Simulation summary

According to r2SCAN on r2SCAN+rVV10 geometries, intact adsorbed Ta(NMe2)5 on (2×2)-O/Ru(0001) (0.25 ML, hcp hollow) (θ = 0.99 nm⁻²) has a work function Φ of the adsorbate/substrate system of 3.59 eV. At the r2SCAN on r2SCAN+rVV10 geometries level, the adsorbed product of the step MoCl3* → MoCl2* + Cl* (earlier: MoCl5 dissociates at its bond to Cl, then the fragment gives Cl to the face) on bare Mo(110) slab (θ = 0.89 nm⁻²) (remark: the product may have lower forms) shows a work function Φ of the adsorbate/substrate system of 4.37 eV.